| formula | symmetry | theory | result |
|---|---|---|---|
| NaYbS₂ | R-3m, #166 | DFT-PBEsol | average electron effective mass 0.49 m_e |
| Cu₆GaPb | Pmm2, #25 | PET-OMAD-S (machine-learned potential) | bulk modulus B 105 GPa |
| Al4Se3S | P3m1 | SevenNet-0+D3(BJ) (machine-learned potential) | C44 5.23 GPa |
| CuAlSi₂O₆ | C2/c, #15 | DFT-PBEsol | directionally averaged hole effective mass (harmonic mean) 4.410 m_e |